| compound | symmetry | system | functional | remark | substitutional energy [eV] |
|---|---|---|---|---|---|
| Mn4Al11 | P-1, triclinic | germanium substitutional on aluminum (site 3 of 6), 1 in 22 | PET-OMat-S+D3(BJ) (machine-learned potential) | - | 0.25 |
| Cs4ZnCl6 | Im-3m | Br substituting for Cl, 1 in 18 | PBE+D3 | doubtful: it includes the strain energy of another functional's geometry | 0.14 |
| NaCl-type lithium hydride | - | manganese substitutional on lithium, 1 in 27 | SevenNet-l3i5 (machine-learned potential) | - | 1.01 |
| NbSiAs | P4/nmm, tetragonal | aluminum substitutional on arsenic, 1 in 8 | PBE | doubtful: it includes the strain energy of another functional's geometry | 0.72 |
| Mg2SnSiN4 | I-4, tetragonal | bismuth substitutional on magnesium (site 1 of 2), 1 in 8 | PBEsol | - | 5.14 |
| WIr3O8 | Cmmm | As substituting for O (site 1 of 3), 1 in 16 | PBE | doubtful | 3.08 |
| zinc-blende cadmium telluride | - | manganese substitutional on cadmium, 1 in 16 | SevenNet-l3i5 (machine-learned potential) | - | 0.65 |
| rock-salt indium nitride | - | lead substitutional on indium, 1 in 16 | PBE | doubtful: it includes the strain energy of another functional's geometry | 1.47 |
| dhcp aluminum | - | substitutional lead (site 2 of 2), 1 in 36 | PET-OMat-S (machine-learned potential) | - | 1.51 |
| ZrGaH3 | C2/c, monoclinic | nitrogen substitutional on hydrogen (next to 2 Ga, 2 H and 1 Zr), 1 in 18 | PBEsol | - | 1.07 |
| BaMg2Bi2 | P-3m1, trigonal | antimony substitutional on bismuth, 1 in 12 | r2SCAN | - | -0.39 |
| Ga6PNAs3Sb | P1 | Si substituting for As (site 3 of 3), 1 in 12 | r2SCAN | doubtful: it includes the strain energy of another functional's geometry | 1.29 |
| TaMoC2 | P-6m2, hexagonal | nitrogen substitutional on carbon, 1 in 24 | r2SCAN | - | -1.97 |
| sodium sulfate-V | - | nitrogen substitutional on oxygen, 1 in 16 | LDA | doubtful: it includes the strain energy of another functional's geometry | 4.84 |
| Fe6PtPd | P4/mmm, tetragonal | chromium substitutional on iron (site 2 of 2), 1 in 24 | MACE-MPA-0 (machine-learned potential) | - | 0.12 |
| ordered Ta0.5Nb0.5Al3 | Cmmm, orthorhombic | hafnium substitutional on niobium, under -0.75% of biaxial strain in the (010) plane ({001} on the underlying tetragonal axes), 1 in 4 | r2SCAN | - | 0.38 |